{"compound": "amorphous MgSiO3", "system": "one triplet O2 molecule, at one cell's lowest site, centred 2.6 Å from the nearest atom of the undisturbed glass, closest contact O to Mg 2.31 Å", "method": "r²SCAN on r²SCAN+rVV10 geometries", "remark": "not checked against measurements; a learned potential made the glass; bonds of the glass change; the search can miss sites where the gas takes an electron or reacts", "incorporation energy relative to the isolated gas species (negative if bound) [eV]": 0.29}
{"compound": "freestanding Hf₀.₅Zr₀.₅O₂ membrane with (100) faces and 6 cation layers, derived from the polar oIII polymorph (Pca2_1)", "system": "P along the c axis, layer-ordered Hf/Zr with one cation species per plane, (1×2) in-plane cell, bare surfaces, 2 La on Hf sites and 1 O vacancy per 51 Å², dopants at the film centre", "method": "r²SCAN+rVV10", "remark": "not checked against measurements; the doped film is only metastable", "dopant-induced mean bond-vector change of cation layer 1 (layers counted from the face with the higher vacuum level prior to doping) [Å]": 0.35, "dopant-induced mean bond-vector change of cation layer 2 (layers counted from the face with the higher vacuum level prior to doping) [Å]": 0.45, "dopant-induced mean bond-vector change of cation layer 3 (layers counted from the face with the higher vacuum level prior to doping) [Å]": 0.45, "dopant-induced mean bond-vector change of cation layer 4 (layers counted from the face with the higher vacuum level prior to doping) [Å]": 0.12, "dopant-induced mean bond-vector change of cation layer 5 (layers counted from the face with the higher vacuum level prior to doping) [Å]": 0.05, "dopant-induced mean bond-vector change of cation layer 6 (layers counted from the face with the higher vacuum level prior to doping) [Å]": 0.03}
{"compound": "the aqueous cleavage of the Si-C bond of SiF3-CH2SiH3 (a cluster model of SiC or SiCO) by NH2O⁻", "system": "3 further explicit waters, etchant at 1 mol/L, associative path", "method": "LC-ωPBE-D3(BJ)/SMD//B3LYP-D4", "remark": "this method missed its lab check", "fourth transition-state free energy with respect to infinitely separated reactants (hydrogen transfer, 25 °C) [kJ/mol]": 66.6, "ΔG(separated reactants → adduct Int4) at 25 °C [kJ/mol]": -26.6, "Gibbs energy of the fifth transition state relative to the separated reactants (Si-C breaks and H transfer, 25 °C) [kJ/mol]": 47.3, "G(product complex) − G(separated reactants) at 25 °C [kJ/mol]": -135.1}
{"compound": "the reaction RuCp(CO)2* → Ru(CO)2* + (Cp)* on Ru(10-11)", "method": "harmonic transition-state theory on r²SCAN+rVV10//rev-vdW-DF2", "remark": "the same calculation in rev-vdW-DF2 missed its lab check on barriers; a much lower path may exist; DFT didn't follow the whole path", "log10 k_fwd (s⁻¹) at 200 °C": -3.0, "log10 k_fwd (s⁻¹) at 300 °C": -0.2, "log10 k_fwd (s⁻¹) at 400 °C": 1.8, "base-10 logarithm of the per-site reverse rate constant in s⁻¹ at 300 °C and unit coverages": -6.2}
{"compound": "monoclinic HfO2", "space_group": "P21/c", "system": "Lu on Hf's site next to Ta on Hf's site, charge +1, spin 1/2, about C1 symmetry, nucleus: Lu with 7 O at 2.15 to 2.33 Å, part of the defect, 2.33 Å from the atom with the most spin", "method": "PBEsol on HSE06 geometries", "remark": "the isotropic part lacks core polarization", "¹⁷⁵Lu isotropic hyperfine coupling constant A_iso [MHz]": -14.0, "anisotropic ¹⁷⁵Lu hyperfine constant b (A∥ = a + 2b) [MHz]": 0.98}
{"compound": "polar orthorhombic (Pca21) ZrO2 with Al on 3.12% of the cation sites and Cl on 1.56% of the anion sites", "system": "stress-free, one quasi-random Zr31AlO63Cl cell", "method": "r²SCAN+rVV10", "Z*(Al), mean [e]": 3.33, "Z*(Zr), mean [e]": 5.36, "Z*(O), mean [e]": -2.67, "Z*(Cl), mean [e]": -1.14}
{"compound": "amorphous In-Ga mixed oxide with a molar In-to-Ga ratio of 2:1", "system": "Ga atom (bonded to 6 O; 3.61 Å from the defect) at interstitial H (charge +1; as a hydroxyl; nearest metals In at 2.4 Å, In at 2.4 Å, In at 3.0 Å, Ga at 3.1 Å and Ga at 3.1 Å)", "method": "r2SCAN", "remark": "such values missed their lab check; a learned potential made the glass", "⁷¹Ga quadrupole coupling C_Q (eQV_zz/h) [MHz]": 9.1, "quadrupolar asymmetry parameter ηQ": 0.83}
{"compound": "a 3-atom Pt cluster on monolayer 1T-PtSe2", "method": "r²SCAN+rVV10", "remark": "this method missed its lab check; reactions weren't searched for, so a lower one may exist", "energy of the surface-bond-breaking configuration relative to the lowest-energy intact configuration [eV]": -0.07}
{"compound": "single Cl atom inserted into amorphous Ti₄₂C₁₇N₄₁", "system": "in one cell, at the highest saddle of the easiest endless path, with nearby atoms Ti 2.21, Ti 2.30, Ti 2.33, C 2.36 Å away, without zero-point energy", "method": "r2SCAN", "remark": "not checked against measurements; an unconverged hop may be higher; for H in metallic glasses such barriers are mostly above the measured ones; a learned potential made the glass", "Ea,perm (per atom, vs. Cl₂ gas) [eV]": 2.70}
{"compound": "amorphous multicomponent oxide with In, Ga and Zn cations in a mole ratio of 1:3:6", "system": "O atom (bonded to 1 In and 2 Zn; to 1 In and 3 Zn without the defect; 3.42 Å from the defect) at an O vacancy with one H 2.4 Å away (charge -1; as H on metal; the missing O was bonded to 2 In, 1 Ga and 1 Zn; the metals nearest to the vacant site are In at 1.7 Å, Ga at 1.9 Å, Zn at 2.3 Å, In at 2.6 Å and Zn at 3.4 Å)", "method": "r2SCAN", "remark": "not checked against measurements; a learned potential made the glass; it may ionize in a larger cell; metals trap two of the electrons, and in HSE06 such forms are almost never as stable as charge +1; without the cell's charged background, about 0.2 eV higher per unit of positive charge; with the core hole its sign may differ", "initial-state O 1s core-level shift (CLS) from the mean O binding energy in the defect-free film [eV]": -1.12, "initial-state chemical shift of the O 1s XPS binding energy from the same atom's defect-free value [eV]": -0.74}
{"compound": "cubic GaAs", "system": "complex formed by O incorporated on the As sublattice and a H interstitial defect, M_tot = 1 μ_B at q = +1, M_tot = 0 μ_B at q = 0, metastable state at q = 0", "method": "HSE06", "remark": "one charge is never the lowest (negative U); it has rearranged away from the named sites", "(1+/0) charge transition level above the VBM [eV]": 0.48, "(1+/0) charge transition level below the CBM [eV]": 0.87}
{"compound": "amorphous multicomponent oxide with In, Ga and Zn cations in a mole ratio of 5:1:6", "system": "O atom (neighbours Zn at 1.90 Å (which has 3 O), Zn at 1.95 Å (4 O), Zn at 1.98 Å (4 O), Zn at 2.09 Å (4 O); 2.61 Å from the defect) at an O vacancy (charge +2; the missing O was bonded to 2 In and 2 Zn; nearest metals Zn at 2.1 Å, In at 2.2 Å, In at 2.6 Å, Zn at 2.8 Å and Zn at 3.1 Å)", "method": "r²SCAN with half a core hole", "remark": "such values missed their lab check; a learned potential made the glass", "oxygen K-edge absorption threshold shift ΔE relative to the same atom in the absence of the defect [eV]": -0.15, "centre-of-gravity shift of the O K-edge absorption spectrum with respect to the same atom in the defect-free cell [eV]": -0.14}
{"compound": "fluorinated m-ZrO₂(1̄11) with 18.0 F/nm²", "system": "reaction Zr(CH3COO)4* → Zr vacancy + Zr(CH3COO)4(g) at a top Zr atom (originally bonded to 6 F; already out on the surface, 6.4 Å from its lattice site), after surface restructuring, in a cell of 1.33 nm²", "method": "RPBE//r²SCAN+rVV10", "remark": "not checked against measurements; includes a rearrangement of the surface; the surface has many rebuilt forms, and lower ones may exist; the surface is metastable, as it has a lower form", "desorption energy of the volatile etch product [eV]": 0.53}
{"compound": "breaking of the Si-H bond of SiH₃-H by OH⁻ ions accompanied by N(CH₃)₄⁺ in aqueous solution", "system": "3 extra explicit H2O, [preassociated etchant] = 1 M, associative mechanism", "method": "ωB97M-V/SMD//B3LYP-D4", "remark": "this method missed its lab check; no saddle was found, so a constrained structure stands in for it", "ΔG‡(TS2) with respect to the separated reactants for Si–H bond scission at 25 °C [kJ/mol]": 45.1}
{"compound": "adsorbed SiCl₄ on tetragonal WSi₂(112) (Si termination, Si precoverage 14.5 nm⁻²)", "system": "1.24 nm² surface supercell", "method": "rev-vdW-DF2", "remark": "an adsorbed state may be short-lived; the search may have missed a lower arrangement of the layer", "longest Cl-Si bond length in the adsorbate [Å]": 2.05}
{"compound": "transition state of the gas-phase ligand exchange Co(tmeda)Cl2 + SiH2I2 → Co(tmeda)ClI + SiH2ClI", "system": "quartet path; tmeda: tetramethylethylenediamine", "method": "ωB97X-D3(BJ)", "incipient Si–Cl bond distance [Å]": 2.24, "forming-bond Si-Cl Mayer BO": 0.79}
{"compound": "amorphous In-Zn mixed oxide with a molar In-to-Zn ratio of 5:1", "system": "O atom (bonded to 3 In and 1 Zn; 3.05 Å from the defect) at interstitial H (charge -1; as H on metal; nearest metals In at 1.7 Å, In at 1.8 Å, In at 2.7 Å, Zn at 3.4 Å and Zn at 3.6 Å)", "method": "r2SCAN", "remark": "such values missed their lab check; a learned potential made the glass; usually not the lowest form at this charge", "¹⁷O C_Q [MHz]": 1.85, "quadrupolar asymmetry parameter ηQ": 0.78}
{"compound": "diamond-cubic Ge", "space_group": "Fd-3m", "system": "Pd on Ge's site, net spin 0 μB at charge 0 and 1 μB at charge -1", "method": "DD-r²SCAN", "remark": "the spin is unsure; such values missed their lab check", "reorganization energy in charge state 0, from the optimized geometry of charge state -1 [eV]": 0.15, "Huang–Rhys factor for lattice relaxation after the charge-state change -1 → 0, evaluated in charge state 0": 18, "effective phonon frequency ħΩ for charge state 0 in the 0/-1 configuration coordinate diagram [meV]": 9, "reorganization energy in charge state -1, from the optimized geometry of charge state 0 [eV]": 0.07, "Huang–Rhys factor for lattice relaxation after the charge-state change 0 → -1, evaluated in charge state -1": 10, "effective phonon frequency ħΩ for charge state -1 in the 0/-1 configuration coordinate diagram [meV]": 7}
{"compound": "Al(CH3CH(CH2)CH3)2(Me-amd) adsorbed on Al/Co-terminated CoAl(110)", "system": "Me-amd: N,N'-dimethylacetamidinate", "method": "detailed balance with unit sticking on optB88-vdW//rev-vdW-DF2", "remark": "the same calculation in rev-vdW-DF2 missed its lab check on binding energies; the program warned about an electronic state", "log10 k_des (s⁻¹) at 200 °C": -1.5, "log10 k_des (s⁻¹) at 300 °C": 2.5}
{"compound": "α-quartz SiO₂", "space_group": "P3₂21", "system": "complex formed by Al incorporated on the Si sublattice and As incorporated on the Si sublattice, M_tot = 0 μ_B at q = 0, M_tot = 1 μ_B at q = -1", "method": "HISS", "remark": "one charge is never the lowest (negative U); such values missed their lab check", "E_abs for electron photoemission to the conduction band from q = -1 (vertical) [eV]": 5.60, "vertical emission energy for radiative capture of a hole by the defect in charge state -1 [eV]": 3.38}
{"compound": "a-MgAl₂O₄", "system": "one Ne atom, at one cell's bottleneck, in a ring of 4 Al, 1 Mg and 5 O atoms, centred 1.38 Å from the nearest atom of the undisturbed glass, closest contact Ne to O 2.18 Å", "method": "r²SCAN+rVV10", "remark": "a learned potential made the glass; bonds of the glass change", "hop length d over the migration barrier [Å]": 3.8, "maximum net host-atom displacement Δr_max for the jump [Å]": 0.8, "barrier height of that single hop above the higher of its two minima, at coarser numerical settings [eV]": 0.68, "activation energy for that single hop out of the deeper well (coarser computational settings) [eV]": 2.17}
{"compound": "ZrB₂", "space_group": "P6/mmm", "system": "Os diffusion via vacancies, substitutional on the Zr site, paired with a Zr vacancy, chemical potentials limited by the elemental phases or spontaneous vacancy formation, competing compounds neglected", "method": "PBEsol on r²SCAN geometries", "remark": "the same calculation in r2SCAN missed its lab check; may not be converged with the cell's size; diffusion in real samples may be far faster", "activation energy of diffusion with equilibrium vacancies, Zr-rich [eV]": 10.29, "activation energy of diffusion with equilibrium vacancies, B-rich [eV]": 7.04}
{"compound": "gaseous SnS2", "system": "name: tin disulfide", "method": "binary-encounter-Bethe (BEB) theory on G0W0 levels//ωB97X-D3(BJ)", "remark": "not checked against measurements", "Maxwell-averaged electron ionisation rate coefficient ⟨σv⟩ at Te = 2 eV [m³/s]": 6.2e-16, "Maxwell-averaged electron ionisation rate coefficient ⟨σv⟩ at Te = 3 eV [m³/s]": 4.5e-15, "Maxwell-averaged electron ionisation rate coefficient ⟨σv⟩ at Te = 5 eV [m³/s]": 2.5e-14, "Maxwell-averaged electron ionisation rate coefficient ⟨σv⟩ at Te = 10 eV [m³/s]": 1.1e-13}
{"compound": "Ir(CH₂CHCH₂)(CO)₃ on Ir(211) with 5.5 preadsorbed H atoms per nm²", "system": "1.82 nm² surface supercell", "method": "RPBE//rev-vdW-DF2", "remark": "the same calculation in rev-vdW-DF2 missed its lab check on clean surfaces; an adsorbed state may be short-lived; it may split as it lands", "binding energy to the surface (negative if bound) [eV]": -1.11, "change in adsorption energy relative to the clean surface (positive = weaker binding) [eV]": 0.61}
{"compound": "ScAl₃", "space_group": "Pm3̄m", "system": "L1_2 structure, equibiaxial tension in the (111) plane with equal in-plane strains, free along the normal", "method": "r2SCAN", "d(Al–Al) of the most stretched bond at a biaxial strain of 0% [Å]": 2.887, "d(Al–Al) of the most stretched bond at a biaxial strain of 0.8% [Å]": 2.910, "d(Al–Al) of the most stretched bond at a biaxial strain of 2% [Å]": 2.945, "d(Al–Al) of the most stretched bond at a biaxial strain of 4% [Å]": 3.002, "d(Al–Al) of the most stretched bond at a biaxial strain of 6% [Å]": 3.060, "d(Al–Al) of the most stretched bond at a biaxial strain of 8% [Å]": 3.118}
{"compound": "gas-phase abstraction Rh(MeCp)(chd) + OH → Rh(cyclo[CH2CHCHCHCHCH])(MeCp) + H2O", "system": "chd: 1,3-cyclohexadiene", "method": "ωB97M-V//ωB97X-D3(BJ)", "remark": "this method missed its lab check on transition metals' reaction enthalpies", "molar reaction enthalpy ΔrH at T = 298 K [kJ/mol]": -151.4, "Gibbs free energy change for the reaction at 100 °C and 1 bar [kJ/mol]": -158.7, "Gibbs free energy change for the reaction at 200 °C and 1 bar [kJ/mol]": -160.6, "Gibbs free energy change for the reaction at 300 °C and 1 bar [kJ/mol]": -162.5, "Gibbs free energy change for the reaction at 400 °C and 1 bar [kJ/mol]": -164.3}
{"compound": "clean InSb(110) surface", "system": "reaction As2(g) → As2* (adsorption of a growth species), surface cell area 1.80 nm²", "method": "rev-vdW-DF2//r²SCAN+rVV10", "remark": "not checked against measurements; includes a rearrangement of the surface", "ΔE_ads (negative when energetically favorable) [eV]": -1.26}
{"compound": "F on O's site in amorphous In-Zn oxide (In:Zn = 2:1)", "system": "at an O site originally bonded to In at 2.07 Å, In at 2.15 Å, In at 2.23 Å, In at 2.52 Å", "method": "HSE06 (relaxed in HSE06)", "remark": "a learned potential made the glass; not checked against measurements; one site in one model", "Fermi level, counted upwards from the conduction band minimum, at which the ion takes two electrons and parts into a neutral O vacancy and a distant ion (charge +1) [eV]": 0.57}
{"compound": "amorphous Ga-Zn mixed oxide with a molar Ga-to-Zn ratio of 1:2", "system": "O atom (neighbours Ga at 1.80 Å (which has 4 O), Zn at 1.90 Å (4 O), Zn at 1.98 Å (4 O); 3.23 Å from the defect) at an O vacancy holding one H (charge +1; as H on metal; the missing O was bonded to 2 Ga and 1 Zn; nearest metals Ga at 2.1 Å, Zn at 2.3 Å, Ga at 2.4 Å, Ga at 3.0 Å and Zn at 3.2 Å)", "method": "LAK on r²SCAN geometries", "remark": "such values missed their lab check; a learned potential made the glass; includes a lasting rearrangement of the glass", "¹⁷O C_Q [MHz]": 3.18, "quadrupolar asymmetry parameter ηQ": 0.62}
{"compound": "interstitial Cl in a non-crystalline In-Ga-Zn mixed oxide (In:Ga:Zn = 1:2:1 by moles of metal)", "system": "where at charge -1 it settles as chloride, Cl forming 2.56 Å and 2.68 Å bonds to In, Fermi level at the bottom of the conduction band, ½Cl₂ as the reference state", "method": "HISS", "remark": "a learned potential made the glass; not checked against measurements; one site in one model", "defect formation energy, q = -1 [eV]": -1.71}
{"compound": "Cl loss from SiH₃Cl* to give SiH₃* and Cl* on the Si-terminated (110) facet of Mo₃Si already carrying 5.9 I adatoms per nm²", "system": "1.35 nm² surface supercell", "method": "optB88-vdW//rev-vdW-DF2", "remark": "not checked against measurements; an adsorbed state may be short-lived", "ΔrE for separately adsorbed species [eV]": 1.28}
{"compound": "alpha-Al₂O₃", "system": "complex formed by Hf incorporated on the Al sublattice and Zr incorporated on the Al sublattice, charge -1, spin 1/2, about C1 symmetry, nucleus: Zr with 6 O at 2.08 to 2.23 Å, part of the defect and with the most spin", "method": "PBEsol on HSE06 geometries", "remark": "hardly checked against measurements for such a metal; much of the isotropic part may be the PAW potential's error; the isotropic part is numerically unsure by about 3 MHz; the orbital term is left out, and may be large; the isotropic part lacks core polarization", "⁹¹Zr isotropic hyperfine coupling constant [MHz]": 23.6}